Computed values

1. KSn3P3 (No. 62): PET-MAD-S 1.6 (machine-learned potential) energy of formation -0.27 eV per atom
2. Na3ZnYSe4 (No. 215): LDA (remark: doubtful: it includes the strain energy of another functional's geometry) energy of formation -0.91 eV per atom
3. ZrGeO4 (Pmma): SevenNet-0 (machine-learned potential) energy of formation -2.42 eV per atom
4. Mn2Ni2N (Cmmm): MACE-MPA-0 (machine-learned potential) energy of formation -0.20 eV per atom
5. Ti6AlBSb (P-6): PBE energy of formation -0.45 eV per atom
6. TaReSn2S8 (Pmm2): PET-OMat-S (machine-learned potential) (remark: doubtful: it includes the strain energy of another functional's geometry) energy of formation -0.33 eV per atom
7. Ti3AlB (No. 221): PBE energy of formation -0.40 eV per atom
8. ZrSSe (No. 156): PET-MAD-S 1.6+D3(BJ) (machine-learned potential) energy of formation -1.73 eV per atom
9. HfZrO4 (Cmmm): SCAN (remark: doubtful: it includes the strain energy of another functional's geometry) energy of formation -3.83 eV per atom
10. BaAg2Pb (No. 166): PBEsol energy of formation -0.21 eV per atom
11. CsNa2CuTe2 (No. 99): PET-MAD-S 1.6+D3(BJ) (machine-learned potential) energy of formation -0.58 eV per atom
12. AlB3N2Sb2 (Cm): vdW-DF2 (remark: doubtful: it includes the strain energy of another functional's geometry) energy of formation 0.16 eV per atom
13. Sc2In2GaN5 (No. 160): LDA energy of formation -0.96 eV per atom
14. TaNbP2 (Imm2): PET-OMAD-S (machine-learned potential) energy of formation -1.07 eV per atom
15. NbSiC2 (No. 186): r2SCAN energy of formation 0.03 eV per atom
16. YSc2Ga2N5 (I4mm): LDA energy of formation -1.35 eV per atom